DFT results

r2SCAN run on hexagonal Rh2SrSi (space group #194) finished: average partial charge on strontium by Bader partitioning = 1.31 e, average partial charge on rhodium by Bader partitioning = -0.95 e, average partial charge on silicon by Bader partitioning = 0.59 e
HSE06 run on CaCd2TeO6 (space group P21/c) finished: calculated E_gap = 3.45 eV
r2SCAN+rVV10 run on orthorhombic EuIBr (space group #62), 151Eu Mössbauer spectrum finished: Eu IS vs. EuF3 = -14.6 mm/s, europium nuclear quadrupole coupling e²Qq = 5.24 mm/s, Vzz(Eu) = 4.17 ×10²¹ V/m², electric field gradient asymmetry η at the europium nucleus = 0.91
r2SCAN run on CaYPd4 (space group F-43m) finished: average Bader volume of Ca = 13.2 Å^3, average Bader volume of Y = 16.2 Å^3, average Bader volume of Pd = 20.7 Å^3
r2SCAN run on hexagonal Al2InAu3Pd3 (space group #189) finished: N(EF) including spin-orbit coupling = 0.22 per eV per atom
r2SCAN+U run on Na2MnTiF8 (space group Cmmm) finished: energy above hull (E_hull) = 54 meV/atom, ρ = 3.08 g/cm^3
r2SCAN run on tetragonal In2AuSc (space group #139) finished: average partial charge on scandium by Bader partitioning = 1.51 e, average partial charge on gold by Bader partitioning = -1.11 e, average partial charge on indium by Bader partitioning = -0.20 e
r2SCAN run on tetragonal Al4Rh5Ni (space group #123) (remark: metallic, and in good metals electrons carry most of the heat) finished: Pugh's ratio B/G = 1.94, longitudinal speed of sound = 6.51 km s⁻¹, S-wave velocity VS = 3.60 km s⁻¹, average acoustic velocity = 4.01 km s⁻¹, Debye temperature = 506 K, κ_min = 1.4 W/(m·K)
HSE06 run on triclinic VSn2CsF8 (space group #2) finished: calculated E_gap = 3.41 eV
r2SCAN run on ZrTa3Fe8 (space group R3m) finished: magnetisation μ0M = 1.13 T, spin polarisation at the Fermi level = 34 %
r2SCAN run on orthorhombic ZnCa2AsP (space group #36) finished: distance between the nearest zinc and arsenic atoms = 2.50 Å, distance between the nearest zinc and phosphorus atoms = 2.53 Å, distance between the nearest calcium and arsenic atoms = 2.87 Å
r2SCAN run on tetragonal ZnPtPdHf (space group #119) finished: Hf 5d partial density of states at the Fermi level per eV per Hf atom = 0.28, Pd 4d partial density of states at the Fermi level per eV per Pd atom = 0.20, Pt 5d partial density of states at the Fermi level per eV per Pt atom = 0.12, Zn 3d partial density of states at the Fermi level per eV per Zn atom = 0.005